Calculated properties

At the DFT-r2SCAN level, hexagonal RuWB4 (space group #187) shows a cell volume per atom of 9.2 Å3/atom.